Simulation summary

We ran rev-vdW-DF2 on a 3-layer stack of GaSe in AbbA BaaB AbbA stacking (sites lettered from the bottom, anions in capitals) (remark: not checked against measurements) and found that its lattice parameter fixed to that of the isolated monolayer is 3.783 Å, its binding energy per pair of adjacent layers is 15.47 meV/Å², its electrostatic potential step Δφ across the slab (vacuum above minus below) is 0.0 mV and its P_2D (out of plane, positive upward) is 0.000 pC/m.